Computed values

crystal	space group	case	functional	result
SnC	P63mc	-3% uniaxial strain along [1-100]	PBEsol	mean transverse strain 0.680 %
Ce2HfO6	P-3m1, No. 164	-	PBE	hole mass (harmonic mean over directions) 1.769 m_e